Calculations on a (110) slab of magnesium boron nitride (Mg$_{3}$BN$_{3}$) (P4/mmm) (slab thickness = 10.9 Å) with DFT-r2SCAN yield an electron affinity (EA) of 2.94 eV. Calculations on LaLu$_{3}$Ni$_{4}$Sn$_{2}$ (Amm2) with DFT-PBEsol yield a theoretical band gap E$_{g}$ of 0.00 eV. With DFT-HSE06, we obtain for NiPd$_{2}$Sc$_{4}$Zn (R$\bar{3}$m) a theoretical band gap E$_{g}$ of 0.00 eV. Calculations on ordered Sc$_{2}$Te$_{2.5}$Se$_{0.5}$ (C2) with DFT-r2SCAN yield a hole effective mass (harmonic mean over directions) of 0.222 m_0 and a Sc$_{2}$Te$_{3}$–Sc$_{2}$Se$_{3}$ mixing energy (R$\bar{3}$c endmembers as reference) of 14.01 meV per atom. Calculations on Mo$_{2}$NbSe$_{8}$W (Cm) with DFT (LDA) yield a near-Fermi-level density of states (DOS, window half-width ≈ 0.4 eV) of 0.338 states/eV per atom. Calculations on a Ga$_{3}$Mg$_{2}$Pd$_{2}$(001) slab (C2/m) (slab thickness = 12.4 Å) with DFT-HSE06 yield a workfunction of 4.04 eV. With DFT-HSE06, we obtain for the (001) surface of WPd4 (I4/m) (3.8 Å film) a workfunction of 4.96 eV. Calculations on N substituting for As in NiAs-type AlAs (P63/mmc) (1 in 24) with HSEsol yield a near-Fermi-level density of states (DOS, window half-width ≈ 0.4 eV) of 0.154 states/eV per atom.